First-principles data

Within SCAN, ScAuAg in I4mm, tetragonal is found to have a volume of 18 Å^3/atom. CaNiZnSi2 in I-4m2, tetragonal was studied in r2SCAN meta-GGA, where its volume equals 16 Å^3/atom.